Simulation summary

With HSE06, we obtain for PbCdTe2 (R3m) a formation energy of -0.42 eV per atom.